RPBE//rev-vdW-DF2 predicts that the reaction Hf(MeCp)2* → Hf(MeCp)* + (MeCp)* on Si-terminated HfSi(210) (axes b < c < a) (remark: this method puts whole depositions too far uphill) has a reaction energy (each species adsorbed separately) of -0.50 eV. r²SCAN+rVV10//rev-vdW-DF2 predicts that the reaction Al(CH3)2Cl* + RuCl2(CO)3* → Al(CH3)2Cl2* + RuCl(CO)3* on Al/Ru-terminated RuAl(110) (remark: this method puts whole depositions too far uphill; a bond is so stretched that an adsorbate may be little more than its pieces; the slab's lower magnetic state isn't used) has a reaction energy (each species adsorbed separately) of -0.46 eV. rev-vdW-DF2 gives the reaction CH3OH* → CH3O* + H* on Ir(111) precovered with 1.9 hfac per nm² (1.61 nm² cell, hfac: hexafluoroacetylacetonate) (remark: not checked against measurements) a reaction energy (each species adsorbed separately) of 0.34 eV. rev-vdW-DF2 gives the bond-breaking step Ti(CH2)Cl3* → TiCl3* + CH2* on C54-TiSi2(131) (a < b < c) terminated in Si/Ti (remark: this method puts whole depositions too far uphill) a reaction energy (each species adsorbed separately) of -0.56 eV. HSE06-D3(BJ)//r²SCAN+rVV10 predicts that the etch step (*N)2(*NH)SiF + HF(g) + HF(g) → (*N)2SiF2 + *NH2 + HF(g) (HF breaking the Si-N back bond (to *NH), with a second HF as the proton's relay) on amorphous Si3N4 with 4.3 NH2 and 4.3 NH per nm² (at the Si that starts bonded to F at 1.61, N at 1.70, N at 1.78 and N at 1.82 Å, whose 1.70 Å bond breaks, 1.16 nm² cell) (remark: not checked against measurements; one patch of a glass that a learned potential made; one site of one small amorphous model; other bonds change too; the surface is metastable, as it has a lower form) has a reaction energy (from the separated reactants to the separated products, at the best site found) of 1.23 eV. r²SCAN+rVV10 predicts that the ligand transfer F* + Zn(C2H5)2 → C2H5* + ZnF(C2H5), which hands C2H5 to a top Al atom (originally bonded to 4 F and 2 O) on amorphous AlOF (1.39 nm² cell) (remark: not checked against measurements; one site of one small amorphous model; the ligand ends on another atom; the starting site has a lower form) has a reaction energy (from the most strongly bound state found to the separated products) of 2.48 eV. r²SCAN+rVV10//rev-vdW-DF2 gives I transfer to the surface (SiH2I2* → SiH2I* + I*) on the Si-terminated (112) slab of tetragonal WSi2 with a preadsorbed Br layer of 6.4 atoms nm⁻² (1.24 nm² cell) (remark: not checked against measurements; the surface itself rearranges; the layer rearranges into a higher form than its reference, and a lower one may exist; the layer has a lower arrangement that the search missed) a reaction energy (each species adsorbed separately) of 0.50 eV. optB88-vdW//rev-vdW-DF2 gives the dissociation of adsorbed CH2CHCH into adsorbed C2H2 and CH2 on the Al-terminated Ni2Al3(10-11) surface (remark: not checked against measurements) a reaction energy (each species adsorbed separately) of -0.44 eV. RPBE//rev-vdW-DF2 gives the reaction AlCpI* → AlI* + (Cp)* on Al-terminated NiAl(100) (remark: this method puts whole depositions too far uphill; an adsorbate's ring lies on the surface, and has nearly left its metal) a reaction energy (each species adsorbed separately) of -1.21 eV. r²SCAN+rVV10//rev-vdW-DF2 predicts that HI(ads) → H(ads) + I(ads) over Ru(0001) at 2.9 nm⁻² PF3 precoverage (1.02 nm² cell) (remark: not checked against measurements) has a reaction energy (each species adsorbed separately) of -2.30 eV. r²SCAN+rVV10//rev-vdW-DF2 predicts that the reaction H2* → 2 H* on Rh(111) precovered with 1.9 hfac per nm² (1.57 nm² cell, hfac: hexafluoroacetylacetonate) (remark: not checked against measurements; the slab's lower magnetic state isn't used) has a reaction energy (each species adsorbed separately) of -0.47 eV. HSE06-D3(BJ)//r²SCAN+rVV10 predicts that the reaction O-H* + Si2Cl6 → O-Si(SiCl3)Cl2* + HCl (first ligand exchange; SiCl3 = trichlorosilyl) on hydroxylated m-HfO2(-111) with 2.3 terminal OH, 2.3 bridging OH and 2.3 H2O per nm² (1.31 nm² cell) (remark: not checked against measurements) has a reaction energy (from the separated reactants to the separated products, at the best site found) of -1.18 eV. RPBE//rev-vdW-DF2 predicts that PF3(a) → PF2(a) + F(a) on the Si-terminated (110) face of Mo5Si3 (remark: not checked against measurements) has a reaction energy (each species adsorbed separately) of -1.06 eV. rev-vdW-DF2 gives the reaction SiHF3* → SiHF2* + F* on Mo/Si-terminated tetragonal MoSi2(110) (remark: not checked against measurements) a reaction energy (each species adsorbed separately) of 0.48 eV. rev-vdW-DF2//r²SCAN+rVV10 predicts that the etch step (*O)2SiF2 + ClF3(g) → (*O)SiF3 + *OClF2 (ClF3 breaking the Si-O back bond; once the site has reacted with 1 HF) on (101) surface of α-cristobalite SiO2 with 4.9 fluorine atoms per square nanometer (1.63 nm² cell) (remark: not checked against measurements) has a reaction energy (from the separated reactants to the product, at the best site found) of -0.62 eV. r²SCAN+rVV10//rev-vdW-DF2 gives AlH3I* → AlH3* + I* on Al/Cu-terminated θ-CuAl2(101) (remark: this method puts whole depositions too far uphill) a reaction energy (each species adsorbed separately) of -0.31 eV. r²SCAN+rVV10//rev-vdW-DF2 predicts that the reaction Si2H6* + I* → SiH3SiH2* + HI* on Sc/Si-terminated ScSi(010) (axes c < a < b) (remark: not checked against measurements) has a reaction energy (each species adsorbed separately) of 2.28 eV. r²SCAN+rVV10 gives the reaction Si-C + CH3OH → Si-OCH3 + H-C of one molecule with one Si-C bond in amorphous silicon oxycarbide with 9% C and no H (modelled as Si42C10O64) (lowest found in a search over such bonds) (remark: this method missed its lab check on reaction energies; the glass is a bond-switching model) a reaction energy (from the free gas and the empty glass, negative if favourable) of -2.76 eV. RPBE//rev-vdW-DF2 gives the reaction CH3C* → CH2C* + H* on Al-terminated D023-ZrAl3(110) (remark: not checked against measurements) a reaction energy (each species adsorbed separately) of 0.16 eV. r²SCAN+rVV10 predicts that the reaction Si-Si + HCl → Si-Cl + H-Si of one molecule with one Si-Si bond in amorphous Si40O70 cell representing SiOₓ at x = 1.75 (at one 2.29 Å bond picked as typical, with the attacked Si bonded to 3 O and 1 Si, and the leaving Si to 3 O and 1 Si at angles of 108°, 109° and 111° to the bond) (remark: this method missed its lab check on reaction energies; the glass is a bond-switching model) has a reaction energy (from the free gas and the empty glass, negative if favourable) of 0.44 eV. rev-vdW-DF2 on r²SCAN+rVV10 geometries gives the reaction Sn-O + CH3OH → Sn-OCH3 + H-O of one molecule with one Sn-O bond in SnO2 glass (at one 2.13 Å bond picked as typical, with the attacked Sn bonded to 6 O, and the leaving O to 3 Sn at angles of 99° and 105° to the bond) (remark: the same calculation in r2SCAN+rVV10 missed its lab check on reaction energies; a learned potential made the glass; other bonds change too; the search is unsure in glasses with a metal; the molecule falls apart with no barrier; the attacked bond doesn't fully break; includes a lasting rearrangement of the glass) a reaction energy (from the free gas and the empty glass, negative if favourable) of 2.41 eV. PBE0-D3(BJ) on r²SCAN+rVV10 geometries predicts that the reaction Ge-Se + CH3OH → Ge-OCH3 + H-Se of one molecule with one Ge-Se bond in GeSe glass (lowest found in a search over such bonds) (remark: the same calculation in r2SCAN+rVV10 missed its lab check on reaction energies; a learned potential made the glass) has a reaction energy (from the free gas and the empty glass, negative if favourable) of 0.43 eV. RPBE//r²SCAN+rVV10 predicts that the etch step (*F)(*O)2(*OH)GaF2 → the surface without it + GaF3(g) (GaF3 leaving; once the site has reacted with 3 HF) on uncovered (010) surface of beta-phase Ga2O3 (1.37 nm² cell) (remark: not checked against measurements; other bonds change too; the surface is metastable, as it has a lower form) has a reaction energy (to the separated products) of 1.74 eV and a desorption energy of the gaseous product of 1.67 eV. r²SCAN+rVV10//rev-vdW-DF2 gives the dissociation of adsorbed OOH into adsorbed OH and O on Pt(111) (remark: not checked against measurements) a reaction energy (each species adsorbed separately) of -2.10 eV.